| formula | system | theory | remark | result |
|---|---|---|---|---|
| the reaction NiCp2* → Ni(cyclo[CCHCHCHCH])(Cp)* + H* on Ni/Si-terminated NiSi(111) precovered with 5.2 Cl per nm² | 1.54 nm² cell | harmonic transition-state theory on optB88-vdW//rev-vdW-DF2 | the same calculation in rev-vdW-DF2 missed its lab check on clean surfaces' barriers; the layer rearranges into a higher form than its reference, and a lower one may exist; the search may have missed a lower arrangement of the layer; may be too fast, as any rise to the separated fragments isn't counted | log10(k_1/s⁻¹), forward step, T = 200 °C 3.3; log10(k_1/s⁻¹), forward step, T = 300 °C 5.2; log10(k_1/s⁻¹), forward step, T = 400 °C 6.4 |
| CH2CHCHCH(ads) → CH2CHCCH(ads) + H(ads) on the Ir(100) surface | - | harmonic transition-state theory on optB88-vdW//rev-vdW-DF2 | the same calculation in rev-vdW-DF2 missed its lab check on barriers | log10(k_1/s⁻¹), forward step, T = 200 °C 9.5; log10(k_1/s⁻¹), forward step, T = 300 °C 10.2; log10(k_1/s⁻¹), forward step, T = 400 °C 10.6; log10 of the site-normalized backward rate constant in s⁻¹ at unit coverages, 300 °C 6.5 |
| RuCl2(CO)3* → RuCl2(CO)2* + CO* on C2H5/Ru(0001) (C2H5 precoverage = 3.9 nm⁻²) | 1.02 nm² cell | harmonic transition-state theory on RPBE//rev-vdW-DF2 | may be too fast, as any rise to the separated fragments isn't counted | log10(k_1/s⁻¹), forward step, T = 200 °C 5.8; log10(k_1/s⁻¹), forward step, T = 300 °C 7.0; log10(k_1/s⁻¹), forward step, T = 400 °C 7.9; log10 of the probability of reaction per impinging gas molecule at 300 °C, provided the layer does not block it -1.0 |
| CHCHCCHCHCHCO(ads) → CHCHCCHCHCHC(ads) + O(ads) on the Rh(100) surface | - | harmonic transition-state theory on RPBE//rev-vdW-DF2 | - | log10(k_1/s⁻¹), forward step, T = 200 °C -2.6; log10(k_1/s⁻¹), forward step, T = 300 °C 0.1; log10(k_1/s⁻¹), forward step, T = 400 °C 2.0; log10 of the site-normalized backward rate constant in s⁻¹ at unit coverages, 300 °C 1.9 |
| reaction Zr(CH3CH(CH2)CH3)CpCl2* → Zr(CH3C(CH2)CH3)CpCl2* + H* on Al-terminated D023-ZrAl3(110) | - | harmonic transition-state theory on RPBE//rev-vdW-DF2 | the barrier may be too low, as DFT didn't follow the whole path | log10(k_1/s⁻¹), forward step, T = 200 °C 9.4; log10(k_1/s⁻¹), forward step, T = 300 °C 10.0; log10(k_1/s⁻¹), forward step, T = 400 °C 10.4 |
| CH3C(O)CHC(CH2)O* → CH3CCHC(CH2)O* + O* step on the (001) face of Al/Cu-terminated η2-CuAl, indexed with b < c < a | - | harmonic transition-state theory on RPBE//rev-vdW-DF2 | - | log10(k_1/s⁻¹), forward step, T = 200 °C -6.6; log10(k_1/s⁻¹), forward step, T = 300 °C -3.4; log10(k_1/s⁻¹), forward step, T = 400 °C -1.1; log10 of the site-normalized backward rate constant in s⁻¹ at unit coverages, 300 °C -4.0 |
| NH(ads) + O(ads) → OH(ads) + N(ads) on Si/Ti-terminated Ti5Si3(0001) | - | harmonic transition-state theory on rev-vdW-DF2 | this method missed its lab check on barriers; the program warned about an electronic state; an adsorbed atom has sunk below the surface; a much lower path may exist | log₁₀(k_1/s⁻¹), forward step, per site with θ = 1 for each adsorbed reactant, T = 200 °C -22.4; log₁₀(k_1/s⁻¹), forward step, per site with θ = 1 for each adsorbed reactant, T = 300 °C -16.3; log₁₀(k_1/s⁻¹), forward step, per site with θ = 1 for each adsorbed reactant, T = 400 °C -12.0; log10 of the site-normalized backward rate constant in s⁻¹ at unit coverages, 300 °C -18.9 |
| transfer of the cyclic ligand from Ni(cyclo[C(CHCH3)CHCHCHCH])* to the Al-terminated NiAl(100) surface, leaving a bare Ni adatom | - | harmonic transition-state theory on r²SCAN+rVV10//rev-vdW-DF2 | the same calculation in rev-vdW-DF2 missed its lab check on barriers; the saddle is mainly another motion than the bond's breaking | log10(k_1/s⁻¹), forward step, T = 200 °C 4.9; log10(k_1/s⁻¹), forward step, T = 300 °C 6.3; log10(k_1/s⁻¹), forward step, T = 400 °C 7.2; log10 of the site-normalized backward rate constant in s⁻¹ at unit coverages, 300 °C 7.1 |
| CH3CNC(CH2)CH2* → CH2C(CH2)NCCH2* + H* on Co/Si-terminated CoSi2(110) | - | harmonic transition-state theory on RPBE//rev-vdW-DF2 | the surface itself rearranges | log10(k_1/s⁻¹), forward step, T = 200 °C 4.9; log10(k_1/s⁻¹), forward step, T = 300 °C 6.3; log10(k_1/s⁻¹), forward step, T = 400 °C 7.2 |
| the reaction Mo(CH2CHCH2)Cp(CO)2* → MoCp(CO)2* + CH2CHCH2* on Mo(321) precovered with 10.8 NH per nm² | 1.67 nm² cell | harmonic transition-state theory on r²SCAN+rVV10//rev-vdW-DF2 | the same calculation in rev-vdW-DF2 missed its lab check on clean surfaces' barriers; an adsorbed state may be short-lived; it may split as it lands; only an estimate, as no saddle converged; may be too fast, as any rise to the separated fragments isn't counted | log10(k_1/s⁻¹), forward step, T = 200 °C -0.3; log10(k_1/s⁻¹), forward step, T = 300 °C 1.9; log10(k_1/s⁻¹), forward step, T = 400 °C 3.4 |
| CH3CH2CH2C(a) → CH3CH2CHC(a) + H(a) on the Al-terminated (10-11) face of Ni2Al3 | - | harmonic transition-state theory on optB88-vdW//rev-vdW-DF2 | the same calculation in rev-vdW-DF2 missed its lab check on barriers | log10(k_1/s⁻¹), forward step, T = 200 °C 3.1; log10(k_1/s⁻¹), forward step, T = 300 °C 4.8; log10(k_1/s⁻¹), forward step, T = 400 °C 6.1; log10 of the site-normalized backward rate constant in s⁻¹ at unit coverages, 300 °C 5.7 |
| the reaction AlH3(N(CH3)3)* → AlH3* + N(CH3)3* on Al-terminated Al3Ti(110) precovered with 6.4 I per nm² | 1.4 nm² cell | harmonic transition-state theory on RPBE//rev-vdW-DF2 | an adsorbed state may be short-lived; the layer has a lower arrangement that the search missed; only an estimate, as no saddle converged; may be too fast, as any rise to the separated fragments isn't counted; the reactant is unbound in this method, so this means little | log10(k_1/s⁻¹), forward step, T = 200 °C 10.2; log10(k_1/s⁻¹), forward step, T = 300 °C 11.0; log10(k_1/s⁻¹), forward step, T = 400 °C 11.6 |
| the reaction H2* → 2 H* on Al-terminated RuAl(100) precovered with 5.6 I per nm² | 1.07 nm² cell | harmonic transition-state theory on rev-vdW-DF2 | this method missed its lab check on clean surfaces' barriers; a stray imaginary mode, so a lower structure may lie near | log10(k_1/s⁻¹), forward step, T = 200 °C 0.3; log10(k_1/s⁻¹), forward step, T = 300 °C 1.9; log10(k_1/s⁻¹), forward step, T = 400 °C 3.0 |
| the reaction Ir(CH2CHCH2)(CH2CCH2)* → Ir(CH2CHCH2)* + CH2CCH2* on Si-terminated IrSi(011) (axes b < a < c) precovered with 15.3 Si per nm² | 1.57 nm² cell | harmonic transition-state theory on RPBE//rev-vdW-DF2 | the surface itself rearranges; the saddle has no imaginary mode on a rigid slab; the layer is metastable; the saddle is mainly another motion than the bond's breaking | log10(k_1/s⁻¹), forward step, T = 200 °C 4.7; log10(k_1/s⁻¹), forward step, T = 300 °C 6.1; log10(k_1/s⁻¹), forward step, T = 400 °C 7.1 |
| the reaction SiHCl* → SiH* + Cl* on Si/Ti-terminated C54-TiSi2(131) (axes a < b < c) | - | harmonic transition-state theory on r²SCAN+rVV10//rev-vdW-DF2 | the same calculation in rev-vdW-DF2 missed its lab check on barriers; the saddle has no imaginary mode on a rigid slab | log10(k_1/s⁻¹), forward step, T = 200 °C 12.4; log10(k_1/s⁻¹), forward step, T = 300 °C 12.4; log10(k_1/s⁻¹), forward step, T = 400 °C 12.4; log10 of the site-normalized backward rate constant in s⁻¹ at unit coverages, 300 °C 7.1 |
| dissociation of CH2N* into HCN* and H* on the Al-terminated θ-CuAl2(001) surface precovered with 8.2 N atoms/nm² | 1.46 nm² cell | harmonic transition-state theory on RPBE//rev-vdW-DF2 | the surface itself rearranges; the layer rearranges into a higher form than its reference, and a lower one may exist; the layer has a lower arrangement that the search missed; the search may have missed a lower arrangement of the layer; may include a further rebuilding of the surface | log10(k_1/s⁻¹), forward step, T = 200 °C 1.6; log10(k_1/s⁻¹), forward step, T = 300 °C 3.6; log10(k_1/s⁻¹), forward step, T = 400 °C 5.0 |
| the reaction SiH2I2* → SiH2I* + I* on Si-terminated Mo3Si(110) precovered with 5.9 I per nm² | 1.35 nm² cell | harmonic transition-state theory on RPBE//rev-vdW-DF2 | only an estimate, as no saddle converged; the reactant is unbound in this method, so this means little | log10(k_1/s⁻¹), forward step, T = 200 °C -16.1; log10(k_1/s⁻¹), forward step, T = 300 °C -11.2; log10(k_1/s⁻¹), forward step, T = 400 °C -7.7 |
| reaction H2* → 2 H* on Al-terminated Al3Ta(110) precovered with 8.6 CH3 per nm² | 1.4 nm² cell | harmonic transition-state theory on RPBE//rev-vdW-DF2 | the layer has a lower arrangement that the search missed; the saddle is mainly another motion than the bond's breaking | log10(k_1/s⁻¹), forward step, T = 200 °C 1.3; log10(k_1/s⁻¹), forward step, T = 300 °C 2.9; log10(k_1/s⁻¹), forward step, T = 400 °C 4.1; log10 of the probability of reaction per impinging gas molecule at 300 °C, provided the layer does not block it -9.5 |
| Cl-transfer step SiClOC(CH3)(CHC(CH3)(O))* → SiOC(CH3)(CHC(CH3)(O))* + Cl* on the Sc/Si-terminated ScSi(010) surface (axes c < a < b) | - | harmonic transition-state theory on RPBE//rev-vdW-DF2 | - | log10(k_1/s⁻¹), forward step, T = 200 °C 13.0; log10(k_1/s⁻¹), forward step, T = 300 °C 13.1; log10(k_1/s⁻¹), forward step, T = 400 °C 13.1; log10 of the site-normalized backward rate constant in s⁻¹ at unit coverages, 300 °C 4.0 |
| the reaction RuCl* → Ru* + Cl* on Ru/Si-terminated CsCl-type RuSi(110) precovered with 14.4 Si per nm² | 0.97 nm² cell | harmonic transition-state theory on RPBE//rev-vdW-DF2 | an adsorbed state may be short-lived; the surface itself rearranges | log10(k_1/s⁻¹), forward step, T = 200 °C 12.4; log10(k_1/s⁻¹), forward step, T = 300 °C 12.5; log10(k_1/s⁻¹), forward step, T = 400 °C 12.5 |
| SiH4* + Cl* → SiH3* + HCl* at the Si-terminated (111) facet of NiSi2 with 9.5 Cl per nm² already preadsorbed | 1.15 nm² cell | harmonic transition-state theory on r²SCAN+rVV10//rev-vdW-DF2 | the same calculation in rev-vdW-DF2 missed its lab check on clean surfaces' barriers; the surface itself rearranges; the barrier may be too high, as the path starts above the reactants' lowest state; the layer rearranges into a higher form than its reference, and a lower one may exist | log₁₀(k_1/s⁻¹), forward step, per site with θ = 1 for each adsorbed reactant, T = 200 °C -21.6; log₁₀(k_1/s⁻¹), forward step, per site with θ = 1 for each adsorbed reactant, T = 300 °C -16.1; log₁₀(k_1/s⁻¹), forward step, per site with θ = 1 for each adsorbed reactant, T = 400 °C -12.2 |
| reaction Al(EtCp)I2* → AlI2* + (EtCp)* on Al/Ir-terminated IrAl(110) | - | harmonic transition-state theory on RPBE//rev-vdW-DF2 | an adsorbate's ring lies on the surface, and has nearly left its metal; further bonds break past the saddle | log10(k_1/s⁻¹), forward step, T = 200 °C 6.1; log10(k_1/s⁻¹), forward step, T = 300 °C 7.4; log10(k_1/s⁻¹), forward step, T = 400 °C 8.3 |
| Si3H8* + F* ⟶ SiH3SiH2SiH2* + HF* over the Si-terminated tetragonal-phase WSi2(112) slab precovered with 14.5 F atoms per nm² | 1.24 nm² cell | harmonic transition-state theory on rev-vdW-DF2 | this method missed its lab check on clean surfaces' barriers; the surface itself rearranges; the layer rearranges into a lower form than its reference; the layer has a lower arrangement that the search missed; may include a further rebuilding of the surface | log₁₀(k_1/s⁻¹), forward step, per site with θ = 1 for each adsorbed reactant, T = 200 °C -8.0; log₁₀(k_1/s⁻¹), forward step, per site with θ = 1 for each adsorbed reactant, T = 300 °C -4.5; log₁₀(k_1/s⁻¹), forward step, per site with θ = 1 for each adsorbed reactant, T = 400 °C -2.1 |